First-principles data

At the r2SCAN meta-GGA level, Mg6Zn2N (Fm-3m) shows a V/N of 17 Å³/atom.
According to PET-OMat-S (machine-learned potential), Cd2Hg2ZnTe5 (R3m) has a min. optical phonon freq. at Γ (imag. as negative) of 19.46 cm⁻¹.